Calculated properties

rev-vdW-DF2 predicts that the band of the torsion of OH bonded to Hf (one mode per cell) at the reacting site before the step Hf-O-H* + HfCl4 → Hf-O-HfCl3* + HCl (earlier: HfCl4 binds at O-H and loses Cl as HCl, then H2O replaces the grafted group's Cl with OH, releasing HCl (three times)) on (101) surface of α-cristobalite SiO2 with 4.9 Q³ silanols/nm² (1.6 nm² cell) (remark: such values missed their lab check in r2SCAN+rVV10; less sure, as it couples to atoms that were held) has a harmonic vibrational frequency of 419 cm⁻¹.
DFT (PBEsol) predicts that the band of the Si-H stretch of SiH bonded to three Si (2 modes per cell) at the reacting site before the step PH3(g) → PH2* + H* (at two bonded surface atoms (bare Si and bare Si)) on otherwise H-covered Si(110) (1.3 nm² cell) has an intensity-weighted mean harmonic frequency of 2081 cm⁻¹.
rev-vdW-DF2 gives the band of the bend of GeH bonded to three Ge (2 modes per cell) at the reacting site after the step Si2H6(g) → Si2H5* + H* (at neighbouring atoms of two dimers in one row (bare Ge and bare Ge)) on clean Ge(001)-(2×1) surface (2.6 nm² cell) (remark: the product may have lower forms) an intensity-weighted mean harmonic frequency of 520 cm⁻¹.
r2SCAN meta-GGA predicts that hydrogen in an interstitial position complexed with arsenic substituting for nitrogen in wurtzite GaN (P6_3mc, no. 186) (charge -1, Cs symmetry, local vibrational mode: the 2nd highest of 3) has a harmonic frequency of 1352 cm⁻¹ and a harmonic frequency with the defect's H replaced by D of 987 cm⁻¹.
ωB97X-D3(BJ) predicts that gaseous ZnBr2⁻ (doublet, anion of: zinc dibromide) has a harmonic normal-mode frequency no. 1 of 3 counted from the lowest of 64 cm⁻¹, a harmonic normal-mode frequency no. 2 of 3 counted from the lowest of 199 cm⁻¹ and a harmonic normal-mode frequency no. 3 of 3 counted from the lowest of 235 cm⁻¹.
RPBE at r2SCAN's lattice gives hydrogen in an interstitial position complexed with an aluminum monovacancy in wurtzite AlN (charge 0, Cs symmetry, local vibrational mode: the 3rd highest of 3, a bend or wag of H across its bond to N) (remark: the ground state's spin is unsure) a harmonic frequency of 941 cm⁻¹.
r2SCAN+rVV10 predicts that a gain peak (mostly the free N-H stretch of hydrogen-bonded NH2 bonded to Hf and Si) in the infrared difference spectrum (after less before, reacting groups only, field normal to the surface, 20 cm-1 line width) of the step N-HfCl3* + NH3 → N-HfCl2(NH2)* + HCl (earlier: HfCl4 binds at N-H and loses Cl as HCl) on β-Si3N4(0001) with 6.0 NH2 and 6.0 NH per nm² (1.5 nm² cell) (remark: such values missed their lab check in r2SCAN+rVV10; the product may have lower forms) has a harmonic vibrational frequency of 3449 cm⁻¹.
PBEsol at r2SCAN's lattice predicts that an oxygen self-interstitial complexed with carbon substituting for aluminum in α-Al2O3 (R-3c, no. 167) (charge +1, C1 symmetry, local vibrational mode: the highest of 4, mainly a stretch of O-C) (remark: its lab check passed, but had no case like this) has a harmonic frequency of 1107 cm⁻¹.
RPBE at r2SCAN's lattice gives a carbon self-interstitial complexed with titanium substituting for silicon in 4H-SiC (P6_3mc, no. 186) (4H polytype, charge 0, Cs symmetry, local vibrational mode: the 3rd highest of 3, mostly of atoms other than the defect's C, in a phonon gap) (remark: its lab check passed, but had no case like this) a harmonic frequency of 660 cm⁻¹.
r2SCAN meta-GGA predicts that carbon substituting for oxygen complexed with barium substituting for hafnium in baddeleyite-type HfO2 (charge +2, at a 3-fold site of O, C1 symmetry, local vibrational mode: the 3rd highest of 3) (remark: its lab check passed, but had no case like this; the structure may be metastable in r2SCAN; may lie within the host's longitudinal optical band) has a harmonic frequency of 853 cm⁻¹ and a harmonic frequency with ¹³C substituted for ¹²C at the defect C atom of 849 cm⁻¹.
ωB97X-D3(BJ) gives gaseous SiHClBr (name: bromochlorosilyl radical) a harmonic normal-mode frequency no. 1 of 6 counted from the lowest of 150 cm⁻¹, a harmonic normal-mode frequency no. 2 of 6 counted from the lowest of 437 cm⁻¹, a harmonic normal-mode frequency no. 3 of 6 counted from the lowest of 568 cm⁻¹, a harmonic normal-mode frequency no. 4 of 6 counted from the lowest of 649 cm⁻¹, a harmonic normal-mode frequency no. 5 of 6 counted from the lowest of 749 cm⁻¹ and a harmonic normal-mode frequency no. 6 of 6 counted from the lowest of 2217 cm⁻¹.
HSE06 hybrid DFT predicts that hydrogen in an interstitial position in molybdenite (MoS2) (P6_3/mmc, no. 194) (2H polytype, at the measured lattice, charge 0, Cs symmetry, local vibrational mode: the highest of 3, mainly a stretch of S-H) has a harmonic frequency of 2246 cm⁻¹.